Computed values

- Zn₄Cd₂S₂TeSe₃ (#8), -1% uniaxial strain along [001]: DFT (r2SCAN) volume 24 Å³/atom